Formula  Symmetry  Theory  Result
hexagonal RbVI3  P63cm, #185  r2SCAN+U+rVV10  spacing between the uppermost valence band and the next one of like spin 0.00 eV
triclinic ZnCrSiO5  P-1, #2  r2SCAN+U  electron effective mass at 5° from the c axis 1.2 mₑ; electron effective mass at 27° from [111] 1.4 mₑ; electron effective mass at 2° from [1−10] 22 mₑ
tetragonal La2Rh4PdGe3  P-4m2, #115  r2SCAN  hyperbolic window width 0.00 eV; average interband dielectric loss factor ε″ over the 800–2500 nm band 39
trigonal Cs3Sn2I9  P-3m1, #164  r2SCAN+rVV10  5p-projected electron count per Cs site in the occupied bands 6.0; normalized first moment of the occupied Cs 5p projected density of states about EF -8.43 eV; 5s-projected electron count per Sn site in the occupied bands 1.6; normalized first moment of the occupied Sn 5s projected density of states about EF -7.03 eV; 5p-projected electron count per Sn site in the occupied bands 2.0; 5p-projected electron count per I site in the occupied bands 5.4
monoclinic KNaFe2Br6  C2/c, #15  r2SCAN+U+rVV10  E_form -1.22 eV per atom
Cs2KInBi2  Ibam  r2SCAN+rVV10  convex hull distance ΔE_hull 0.0 meV/atom; atomisation energy per atom 2.26 eV per atom; density ρ 5.26 g/cc; E_form (SOC) -0.554 eV per atom
trigonal SrIrIO6  P312, #149  r2SCAN shifted to the HSE06 gap  calculated optical absorption onset relative to Eg 0.32 eV; E_onset (direct absorption, α = 10/μm) 2.63 eV; direct absorption coefficient at 589 nm 0.00 per μm; maximum theoretical PV efficiency for a 0.5-micrometer-thick absorber (direct absorption only) 9.2 %
ScZr3Sn2C2  P3m1  r2SCAN  cell volume per atom 18.1 A^3/atom
monoclinic Ca(O2)Br  C2/m, #12  r2SCAN  dNN(O–O) 1.34 Å; dNN(Ca–O) 2.38 Å; dNN(Ca–Br) 2.99 Å
monoclinic Ba4As2IBr  P2/m, #10  r2SCAN+rVV10  cell volume per atom 39.8 A^3/atom
cubic Al  Pm-3n, #223  r2SCAN  Al 3p PDOS at EF (states/eV/Al atom) 0.27
monoclinic Li3Al2CrO6  C2/m, #12  r2SCAN+U  electron effective mass 16.00 mₑ